{"compound": "ZrNb3Si4 (zirconium niobium silicide)", "space_group": "Pm", "method": "PBE", "mean bond length between the Nb site and its 7 nearest neighbours [angstrom]": 2.682}
{"compound": "Nb3MoSi4", "space_group": "Pm", "method": "PBE", "mean bond length between the Nb site and its 7 nearest neighbours [angstrom]": 2.654}